rev-vdW-DF2 gives CH3OH* → CH2OH* + H* on acac-precovered Ru(0001) (2.5 acac/nm²) (1.59 nm² cell, acac: acetylacetonate) (remark: not checked against measurements) an energy of reaction with all species adsorbed separately of -0.08 eV.